Computed values

[r2SCAN meta-GGA] YAl7N8 [Cm]: mean Bader charge (Y) = 1.94 e, mean Bader charge (Al) = 2.47 e, mean Bader charge (N) = -2.41 e
[r2SCAN meta-GGA] trigonal AuNiSi₂ [P3̄m1]: mean Bader charge (Ni) = -0.66 e, mean Bader charge (Au) = -0.58 e, mean Bader charge (Si) = 0.62 e
[r2SCAN+rVV10] rhombohedral I₂KNa [R3̄m]: mean Bader charge (K) = 0.82 e, mean Bader charge (Na) = 0.87 e, mean Bader charge (I) = -0.85 e
[r2SCAN+rVV10] triclinic Br₁₀IrTb₆ [P1̄]: mean Bader charge (Tb) = 1.73 e, mean Bader charge (Ir) = -2.95 e, mean Bader charge (Br) = -0.74 e
[r2SCAN meta-GGA] La2Ir4InAs3 [P-4m2]: mean Bader charge (La) = 1.61 e, mean Bader charge (Ir) = -0.84 e, mean Bader charge (In) = 0.62 e, mean Bader charge (As) = -0.16 e
[r2SCAN meta-GGA] T-Al₁₈Mg₃Mn₂: mean Bader charge (Mg) = 1.51 e, mean Bader charge (Mn) = -2.01 e, mean Bader charge (Al) = -0.03 e
[r2SCAN meta-GGA] rhombohedral Ag₃F₈Li₃Zn [R3̄m]: mean Bader charge (Li) = 0.92 e, mean Bader charge (Ag) = 0.74 e, mean Bader charge (Zn) = 1.48 e, mean Bader charge (F) = -0.81 e
[r2SCAN meta-GGA] orthorhombic PtSn₂Sr [Cmcm]: mean Bader charge (Sr) = 1.42 e, mean Bader charge (Pt) = -1.45 e, mean Bader charge (Sn) = 0.01 e